{"formula": "Rh (rhodium)", "sg": "Fm-3m, cubic", "case": "Ru randomly substituted for Rh, concentration of 5.8 per 100 host sites, no thermal vibrations, isotropic average", "xc": "PBEsol + Kubo-Greenwood", "remark": "the extrapolation to zero broadening is over 20% unsure", "ρ_res [μΩ·cm]": 2.8, "residual electrical resistivity normalized by defect concentration [μΩ cm per % of sites]": 0.49}
{"formula": "Ru", "sg": "P63/mmc", "case": "randomly placed Ti atoms on Ru sites, 6.2 per 100 lattice sites, atoms at rest, averaged over directions", "xc": "LDA + Kubo-Greenwood on PBEsol geometries", "ρ_res [μΩ·cm]": 23.6, "residual electrical resistivity normalized by defect concentration [μΩ cm per % of sites]": 3.8}
{"formula": "bare amorphous HfO2 substrate", "case": "C atom (in C2H3O2; bonded to 2 O and C) of reacted acetic acid (split into C2H3O2 (on Hf) and H (on O)), coverage 0.84 × 10¹⁴ cm⁻²", "xc": "r2SCAN ΔSCF on r2SCAN+rVV10 geometries", "remark": "not checked against measurements; one small patch, and a learned potential made the glass; other products may be lower", "ΔBE_initial-state(C 1s) vs. C bonded to 2 O and C in AcOH(g) [eV]": 0.31}
{"formula": "amorphous SiO2 with 4.1 OH per nm²", "case": "reaction O-H* + SiI4 → O-SiI3* + HI (first ligand exchange), 1.45 nm² cell", "xc": "transition-state theory on RPBE//r2SCAN+rVV10", "remark": "r2SCAN+rVV10 missed its lab check on barriers; one patch of a glass that a learned potential made", "base-10 logarithm of the forward reaction rate (s⁻¹ per vacant site) for the gaseous reactant at 1 Torr and 100 °C": -20.8, "base-10 logarithm of the forward reaction rate (s⁻¹ per vacant site) for the gaseous reactant at 1 Torr and 200 °C": -16.6, "base-10 logarithm of the forward reaction rate (s⁻¹ per vacant site) for the gaseous reactant at 1 Torr and 300 °C": -13.8, "base-10 logarithm of the forward reaction rate (s⁻¹ per vacant site) for the gaseous reactant at 1 Torr and 400 °C": -11.9}
{"formula": "tetragonal germanium dioxide", "case": "W dopant on a Ge site, charge +2, defect conc. 1E20 cm-3, w/o free-carrier scattering", "xc": "r2SCAN + T-matrix and Boltzmann transport", "remark": "this method missed its lab check on dopants that give free carriers; the defect's scattering is probably a little low", "κL (⊥ c, 300 K) [W/mK]": 29.5, "lattice thermal conductivity along the c axis at 300 K [W/mK]": 48.1}
{"formula": "CH3O on CO/Ir(211) at a precoverage of 9.1 CO/nm²", "case": "surface cell area 1.09 nm²", "xc": "rev-vdW-DF2", "remark": "this method missed its lab check on clean surfaces", "reaction energy to form it from the gases CH4, H2O and H2 [eV]": 1.43, "adsorption energy penalty vs. the clean surface (positive = weaker binding) [eV]": 1.18}
{"formula": "(2×1) Si(001) with H termination everywhere else", "case": "band of the bend of GeH bonded to two Si (the lower in wavenumber of 2 such; one mode per cell) at the reacting site after the step Cl* + H* → HCl(g) (with both atoms from the first of two neighbouring top atoms that aren't dimerised (SiH-Cl and GeH-H); each site atom also has an outer H), cell area 2.4 nm²", "xc": "r2SCAN+rVV10", "remark": "not checked against measurements; the product may have lower forms", "IR band intensity per simulation cell (electric field along the surface normal) [km/mol]": 0.1}
{"formula": "hydroxylated rutile-SnO2(110) carrying 4.7 terminal OH nm⁻² and 4.7 bridging OH nm⁻²", "case": "reaction O-H* + O-Sn(OH)3* → (O)2Sn(OH)2* + H2O (condensation; following O-H* + SnCl4 → O-SnCl3* + HCl and then O-SnCl3* + H2O → O-SnCl2(OH)* + HCl and then O-SnCl2(OH)* + H2O → O-SnCl(OH)2* + HCl and then O-SnCl(OH)2* + H2O → O-Sn(OH)3* + HCl; the grafted Sn is bonded to one O and one OH of the surface), 1.29 nm² surface cell", "xc": "rev-vdW-DF2//r2SCAN+rVV10", "remark": "not checked against measurements; sensitive to the slab's thickness", "overall reaction energy, products separated [eV]": 1.06, "reaction energy to separated products at the most favorable site found [eV]": 0.79, "ΔE(ads. products), pre-desorption reaction energy [eV]": 0.00, "desorption energy of the gaseous product [eV]": 1.06}
{"formula": "α-Al2O3", "sg": "R-3c", "case": "N on O's site next to a vacancy of O, net spin 1 μB at charge 0 and 0 μB at charge -1", "xc": "DFT (r2SCAN)", "remark": "such values missed their lab check", "relaxation energy in charge state 0, from the equilibrium geometry of charge state -1 [eV]": 1.60, "Huang–Rhys factor on the q = 0 potential energy surface, starting from the q = -1 structure": 27, "effective phonon frequency ħΩ for charge state 0 in the 0/-1 configuration coordinate diagram [meV]": 52, "relaxation energy in charge state -1, from the equilibrium geometry of charge state 0 [eV]": 1.55, "Huang–Rhys factor on the q = -1 potential energy surface, starting from the q = 0 structure": 26, "effective phonon frequency ħΩ for charge state -1 in the 0/-1 configuration coordinate diagram [meV]": 51}
{"formula": "β-ZrF4(100) with one added ZrF4 unit", "case": "ligand transfer F* + B(CH3)3 → CH3* + BF(CH3)2, which hands CH3 to the added Zr atom (originally bonded to 6 F), 1.54 nm² cell", "xc": "transition-state theory on RPBE//r2SCAN+rVV10", "remark": "r2SCAN+rVV10 missed its lab check on barriers; a lower path may exist", "log10 of the rate per vacant site in s⁻¹ for barrier crossing from the gas phase, 1 Torr and 150 °C": -14.6, "log10 of the rate per vacant site in s⁻¹ for barrier crossing from the gas phase, 1 Torr and 250 °C": -12.0, "log10 of the rate per vacant site in s⁻¹ for barrier crossing from the gas phase, 1 Torr and 350 °C": -10.2}
{"formula": "4H-silicon carbide", "case": "Au dopant on a Si site, 4H polytype, charge -2, spin 1/2, on the hexagonal site of Si, about Cs symmetry, nucleus: Si with 4 C at 1.82 to 1.90 Å, 3.1 Å from the atom with the most spin, mean of 4 alike", "xc": "DD-PBE0 on HSE06 geometries", "Voronoi atomic spin population ρ [electrons]": 0.003}
{"formula": "the reaction MoH2Cp2* → MoHCp2* + H* on Si-terminated tetragonal MoSi2(112) precovered with 4.8 CH3 per nm²", "case": "1.65 nm² cell", "xc": "rev-vdW-DF2", "remark": "this method missed its lab check on clean surfaces' barriers; the surface itself rearranges; the layer rearranges into a higher form than its reference, and a lower one may exist; the clean surface was searched harder than the layer; it binds differently on the clean surface", "coverage-induced shift of the transition-state energy from its clean-surface value, both relative to the gas phase [eV]": 1.41}
{"formula": "gas-phase formation of AlH(C2H5)2 and Zn(C2H5)(CH3) from AlH(C2H5)(CH3) and Zn(C2H5)2 via ligand exchange", "xc": "collision-limit rate theory on PW6B95-D3(BJ)//ωB97X-D3(BJ)", "remark": "not checked against measurements; no saddle was found, and the real rate may be far lower", "log10 of an upper limit on the rate constant (cm³ molecule⁻¹ s⁻¹) at 100 °C in the high-pressure limit": -9.8, "log10 of an upper limit on the rate constant (cm³ molecule⁻¹ s⁻¹) at 200 °C in the high-pressure limit": -9.8, "log10 of an upper limit on the rate constant (cm³ molecule⁻¹ s⁻¹) at 300 °C in the high-pressure limit": -9.8, "log10 of an upper limit on the rate constant (cm³ molecule⁻¹ s⁻¹) at 400 °C in the high-pressure limit": -9.7}
{"formula": "the reaction cyclo[C(CH3)CH2CH2CH2CH2]* → cyclo[C(CH3)CH2CH2CH2CH]* + H* on Al-terminated D023-ZrAl3(110)", "xc": "optB88-vdW//rev-vdW-DF2", "remark": "not checked against measurements", "reaction energy for separately adsorbed reactants and products [eV]": 0.03}
{"formula": "reaction MoCp(CO)* → Mo(CO)* + (Cp)* on Mo(111)", "xc": "harmonic transition-state theory on rev-vdW-DF2", "remark": "this method missed its lab check on barriers; an adsorbate's ring lies on the surface, and has nearly left its metal", "log10 of the forward rate coefficient in s⁻¹ at 200 °C": 5.7, "log10 of the forward rate coefficient in s⁻¹ at 300 °C": 7.0, "log10 of the forward rate coefficient in s⁻¹ at 400 °C": 7.8}
{"formula": "hydroxylated hexagonal La2O3(0001), with 10.0 OH per nm²", "case": "surface O atom (bonded to H and 2 La; donating an H bond to O; 0.1 Å above the adsorbate-free surface's top heavy atom) beside the adsorbed product of the step O-Zr(NEtMe)3* + H2O → O-Zr(NEtMe)2(OH)* + HNEtMe (earlier: Zr(NEtMe)4 binds at O-H and loses NEtMe as HNEtMe), coverage 0.83 per nm²", "xc": "r2SCAN on r2SCAN+rVV10 geometries", "remark": "one of several forms of this termination; the surface is metastable, as it has a lower form; the product may have lower forms", "ground-state q_Bader(O) [e]": -1.37}